We ran r²SCAN+U on SrLa2Cu3O7 (space group Pbam) and found that its formation energy from the elements is -2.31 eV per atom.
When Y2GaN3 (space group #62) is calculated with r²SCAN, the cell volume per atom is 13.0 A^3/atom.
When NaMg2 (space group #227) is calculated with r²SCAN, the formation energy from the elements is 0.09 eV per atom.
We ran r²SCAN on SrOs2O6 (space group P-31m) and found that its cell volume per atom is 14.0 A^3/atom.
When LuSc2V3Ge3 (space group #71) is calculated with r²SCAN, the net magnetization is 0.00 μB/atom.
We ran r²SCAN on BaMo2O7 (space group #14) and found that its cell volume per atom is 14.3 A^3/atom.
We ran r²SCAN+DMFT at 600 K with a fixed double counting, paramagnetic on MnFeAl (space group #107) (double counting: fixed, kelvin: 600) and found that its DMFT gap in the paramagnetic phase is 0.0 eV and its largest instantaneous local magnetic moment along one axis from DMFT is 2.97 μB.
When Ag2AlSn3Ge3 (space group #164) is calculated with r²SCAN, the cell volume per atom is 24.9 A^3/atom.
We ran r²SCAN+U on Ni3IrO5 (space group #31) and found that its formation energy from the elements is -1.12 eV per atom.
When AlB (space group #63) is calculated with r²SCAN, the net magnetization is 0.00 μB/atom.
We ran r²SCAN on ordered Hf0.5Zr0.5Co2Si (space group #187) and found that its B0 is 164 GPa.
When Sm2MnCo3Si4 (space group #115) is calculated with r²SCAN, the cell volume per atom is 15.4 A^3/atom.
We ran r²SCAN on Ti2Sn (space group #194) and found that its shear modulus μ is 67 GPa and its modulus of elasticity is 170 GPa.
We ran r²SCAN on a (310)-oriented surface of MoMn (space group #221) and found that its surface energy σ is 2.24 J m⁻².
When a (10-10)-oriented surface of BaMnO3 (space group #187) is calculated with r²SCAN, the surface energy σ is 0.94 J m⁻².
We ran r²SCAN on LiLa2TaO6 (space group P21/c) and found that its shear modulus μ is 57 GPa and its modulus of elasticity is 145 GPa.
We ran r²SCAN on Ru8Si7As (space group #221) and found that its net magnetization is 0.00 μB/atom.
When Zr2MnCoSi2 (space group #11) is calculated with r²SCAN, the volumetric mass density is 6.30 g cm⁻³, the energy relative to competing phases is 10 meV per atom, the atomization energy per atom is 5.56 eV per atom and the DOS at EF is 0.47 per eV per atom.
When LiTcO4 (space group #2) is calculated with r²SCAN, the formation energy from the elements is -1.79 eV per atom.
We ran r²SCAN on Hf4NiB (space group Pc) and found that its formation energy from the elements is -0.36 eV per atom.
We ran r²SCAN on SrBi2NiSe5 (space group #127) and found that its volumetric mass density is 6.28 g cm⁻³, its energy relative to competing phases is 226 meV per atom, its atomization energy per atom is 3.25 eV per atom and its DOS at EF is 0.60 per eV per atom.
When WRe6C3N (space group #186) is calculated with r²SCAN, the volumetric mass density is 18.06 g cm⁻³, the energy relative to competing phases is 70 meV per atom, the atomization energy per atom is 7.44 eV per atom and the DOS at EF is 0.23 per eV per atom.
We ran r²SCAN+rVV10 on AlPO2S2 (space group #84) and found that its net magnetization is 0.00 μB/atom.
When Ge2MoN4 (space group P63/mmc) is calculated with r²SCAN, the formation energy from the elements is -0.34 eV per atom.